BaOsBiO6 (barium osmium bismuth oxide) (#149), neutral oxygen vacancy (V_{O}), 27 atoms per supercell by HISS -> total spin magnetic moment of the cell 5 μ_B, maximum site-projected spin moment 1.620 μ_B